crystal	symmetry	system	method	net magnetization [μ_B/atom]
(11-20)-oriented CoCu2 surface	P-6m2	3.7 Å slab	PBEsol	0.6